According to r2SCAN, an In atom (bonded to 6 O and 1 H; to 7 O without the defect; 2.14 Å from the defect) at an O vacancy holding one H (charge -1; as H on metal; the missing O was bonded to 3 In and 1 Zn; nearest metals In at 1.9 Å, Zn at 2.2 Å, In at 2.3 Å, In at 2.5 Å and Ga at 3.2 Å) in amorphous 4:1:1 indium-gallium-zinc oxide (remark: not checked against measurements; a learned potential made the glass; it may ionize in a larger cell; metals trap two of the electrons, and in HSE06 such forms are almost never as stable as charge +1; without the cell's charged background, about 0.2 eV higher per unit of positive charge; with the core hole its sign may differ) has an initial-state In 1s binding-energy shift (relative to its element's mean in the defect-free film) of 0.13 eV and an initial-state In 1s binding-energy shift (relative to the same atom without the defect) of 0.09 eV.
At the r2SCAN level, an In atom (bonded to 5 O and 1 H; to 5 O without the defect; 2.28 Å from the defect) at interstitial H (charge -1; as H on metal; nearest metals Ga at 1.6 Å, In at 2.3 Å, In at 2.9 Å, In at 3.5 Å and In at 3.6 Å) in amorphous indium gallium oxide with an atomic In:Ga ratio of 2:1 (remark: not checked against measurements; a learned potential made the glass; usually not the lowest form at this charge; includes a lasting rearrangement of the glass; without the cell's charged background, about 0.2 eV higher per unit of positive charge; with the core hole its sign may differ) shows an initial-state In 1s binding-energy shift (relative to its element's mean in the defect-free film) of 0.19 eV and an initial-state In 1s binding-energy shift (relative to the same atom without the defect) of 0.16 eV.
According to r2SCAN, an In atom (bonded to 6 O; 2.67 Å from the defect) at interstitial H (charge +1; as a hydroxyl; nearest metals Zn at 2.4 Å, Ga at 2.4 Å, In at 2.4 Å, Zn at 2.6 Å and In at 2.7 Å) in amorphous In-Ga-Zn oxide (In:Ga:Zn = 2:1:3) (remark: not checked against measurements; a learned potential made the glass; includes a lasting rearrangement of the glass; without the cell's charged background, about 0.2 eV higher per unit of positive charge; with the core hole its sign may differ) has an initial-state In 1s binding-energy shift (relative to its element's mean in the defect-free film) of -0.06 eV and an initial-state In 1s binding-energy shift (relative to the same atom without the defect) of -0.26 eV.
According to r2SCAN, an In atom (bonded to 5 O; 3.92 Å from the defect) at interstitial H (charge +1; as a hydroxyl; nearest metals Zn at 2.4 Å, In at 2.6 Å, In at 2.7 Å, In at 2.8 Å and In at 3.4 Å) in amorphous 3:1:1 indium-gallium-zinc oxide (remark: not checked against measurements; a learned potential made the glass; without the cell's charged background, about 0.2 eV higher per unit of positive charge; with the core hole its sign may differ) has an initial-state In 1s binding-energy shift (relative to its element's mean in the defect-free film) of -0.01 eV and an initial-state In 1s binding-energy shift (relative to the same atom without the defect) of -0.05 eV.
At the r2SCAN level, an In atom (bonded to 6 O; 3.18 Å from the defect) at an O vacancy holding two H (charge +2; as one H on metal and a hydroxyl; the missing O was bonded to 3 In and 1 Ga; nearest metals Ga at 2.0 Å, In at 2.1 Å, In at 2.2 Å, In at 2.4 Å and In at 3.6 Å) in amorphous In-Ga oxide (In:Ga = 3:1) (remark: not checked against measurements; a learned potential made the glass; without the cell's charged background, about 0.2 eV higher per unit of positive charge; with the core hole its sign may differ) shows an initial-state In 1s binding-energy shift (relative to its element's mean in the defect-free film) of -0.15 eV and an initial-state In 1s binding-energy shift (relative to the same atom without the defect) of 0.20 eV.
At the r2SCAN level, an In atom (bonded to 4 O; to 5 O without the defect; 3.79 Å from the defect) at an O vacancy holding one H (charge +1; as H on metal; the missing O was bonded to 1 In, 1 Ga and 2 Zn; nearest metals Zn at 1.9 Å, Zn at 2.0 Å, Ga at 2.1 Å, In at 2.4 Å and In at 3.3 Å) in amorphous 2:3:1 indium-gallium-zinc oxide (remark: not checked against measurements; a learned potential made the glass; without the cell's charged background, about 0.2 eV higher per unit of positive charge; with the core hole its sign may differ) shows an initial-state In 1s binding-energy shift (relative to its element's mean in the defect-free film) of 0.40 eV and an initial-state In 1s binding-energy shift (relative to the same atom without the defect) of 0.03 eV.
According to r2SCAN, an In atom (bonded to 5 O; to 6 O without the defect; 2.57 Å from the defect) at an O vacancy (charge 0; the missing O was bonded to 4 In; nearest metals In at 1.5 Å, In at 1.9 Å, In at 2.4 Å, In at 2.6 Å and In at 3.7 Å) in amorphous In-Ga-Zn oxide (In:Ga:Zn = 10:1:1) (remark: not checked against measurements; a learned potential made the glass; includes a lasting rearrangement of the glass; with the core hole its sign may differ) has an initial-state In 1s binding-energy shift (relative to its element's mean in the defect-free film) of 0.37 eV and an initial-state In 1s binding-energy shift (relative to the same atom without the defect) of 0.43 eV.
According to r2SCAN, an In atom (with a share of the trapped electrons; neighbours O at 2.11, 2.17, 2.24, 2.46 and 2.46 Å; nearest metal Ga at 2.56 Å; 2.75 Å from the defect) at interstitial H (charge -1; as a hydroxyl; nearest metals In at 2.4 Å, Ga at 2.5 Å, Ga at 2.7 Å, In at 2.8 Å and In at 2.8 Å) in amorphous 1:4:1 indium-gallium-zinc oxide (remark: not checked against measurements; a learned potential made the glass; metals trap two of the electrons, and in HSE06 such forms are almost never as stable as charge +1; includes a lasting rearrangement of the glass; without the cell's charged background, about 0.2 eV higher per unit of positive charge; with the core hole its sign may differ) has an initial-state In 1s binding-energy shift (relative to its element's mean in the defect-free film) of -0.01 eV and an initial-state In 1s binding-energy shift (relative to the same atom without the defect) of -0.23 eV.
According to r2SCAN, an In atom (bonded to 5 O; to 6 O without the defect; 2.30 Å from the defect) at an O vacancy (charge +2; the missing O was bonded to 2 In and 1 Ga; nearest metals In at 2.2 Å, In at 2.3 Å, Ga at 2.8 Å, Ga at 3.3 Å and Ga at 3.5 Å) in amorphous indium gallium oxide with an atomic In:Ga ratio of 1:2 (remark: not checked against measurements; a learned potential made the glass; includes a lasting rearrangement of the glass; without the cell's charged background, about 0.2 eV higher per unit of positive charge; with the core hole its sign may differ) has an initial-state In 1s binding-energy shift (relative to its element's mean in the defect-free film) of 0.49 eV and an initial-state In 1s binding-energy shift (relative to the same atom without the defect) of 0.67 eV.
At the r2SCAN level, an In atom (bonded to 5 O and 1 H; to 6 O without the defect; 2.16 Å from the defect) at an O vacancy holding two H (charge 0; as two H on metals; the missing O was bonded to 4 In; nearest metals In at 2.1 Å, In at 2.3 Å, In at 2.4 Å, In at 2.8 Å and Zn at 3.7 Å) in amorphous indium zinc oxide with an atomic In:Zn ratio of 2:1 (remark: not checked against measurements; a learned potential made the glass; with the core hole its sign may differ) shows an initial-state In 1s binding-energy shift (relative to its element's mean in the defect-free film) of 0.34 eV and an initial-state In 1s binding-energy shift (relative to the same atom without the defect) of 0.23 eV.
According to r2SCAN, an In atom (with a share of the trapped electrons; neighbours O at 2.15, 2.24 and 2.32 Å; nearest metal Ga at 2.67 Å; 4.01 Å from the defect) at interstitial H (charge -1; as a hydroxyl; nearest metals Ga at 2.4 Å, In at 2.7 Å, Ga at 2.8 Å, Ga at 3.0 Å and Ga at 3.0 Å) in amorphous 3:2:1 indium-gallium-zinc oxide (remark: not checked against measurements; a learned potential made the glass; metals trap two of the electrons, and in HSE06 such forms are almost never as stable as charge +1; without the cell's charged background, about 0.2 eV higher per unit of positive charge; with the core hole its sign may differ) has an initial-state In 1s binding-energy shift (relative to its element's mean in the defect-free film) of 0.18 eV and an initial-state In 1s binding-energy shift (relative to the same atom without the defect) of -0.21 eV.
According to r2SCAN, an In atom (bonded to 5 O; to 6 O without the defect; 2.62 Å from the defect) at an O vacancy with two H 4.1 and 4.2 Å away (charge 0; as two H on metals; the missing O was bonded to 4 In; the metals nearest to the vacant site are In at 2.3 Å, In at 2.6 Å, In at 2.6 Å, In at 2.8 Å and Zn at 3.0 Å) in amorphous In-Zn oxide (In:Zn = 1:2) (remark: not checked against measurements; a learned potential made the glass; with the core hole its sign may differ) has an initial-state In 1s binding-energy shift (relative to its element's mean in the defect-free film) of -0.26 eV and an initial-state In 1s binding-energy shift (relative to the same atom without the defect) of 0.04 eV.